Simulation summary

crystal; case; theory; remark; result
wurtzite-structure AlN containing 16.7 at.% zinc and 16.7 at.% germanium relative to total cations; no applied stress, one quasirandom Al32Zn8Ge8N48 supercell, lowest-energy route found for polarity inversion of 48 f.u., path unconstrained; HSE06 on r²SCAN+rVV10 geometries; not checked against measurements; barrier height for polarization switching 81.6 meV per formula unit
reaction Ti(CH2)* → Ti* + CH2* on Si/Ti-terminated C54-TiSi2(131) (axes a < b < c); -; rev-vdW-DF2; this method puts whole depositions too far uphill; ΔEr (each adsorbed species calculated separately) -0.07 eV
reaction Hf(N(CH3)2)3(Cp)* → Hf(cyclo[CCHCHCHCH])(N(CH3)2)3* + H* on Hf/N-terminated HfN(100); -; r²SCAN+rVV10//rev-vdW-DF2; the same calculation in rev-vdW-DF2 missed its lab check; "transition-state energy relative to the adsorbed reactant 0.70 eV; transition-state energy relative to the gas-phase reactant -2.29 eV"
amorphous In-Ga-O with In:Ga = 1:2; "In atom (bonded to 6 O; 4.00 Å from the defect) at an O vacancy holding one H (charge -1; as H on metal; the missing O was bonded to 1 In and 2 Ga; nearest metals Ga at 1.8 Å, In at 2.1 Å, Ga at 2.4 Å, In at 3.0 Å and Ga at 3.6 Å)"; HSE06 on r²SCAN geometries; "such values missed their lab check, which had only other elements; a learned potential made the glass; it may ionize in a larger cell; metals trap two of the electrons, and in HSE06 such forms are almost never as stable as charge +1"; quadrupole coupling constant C_Q of ¹¹⁵In -211 MHz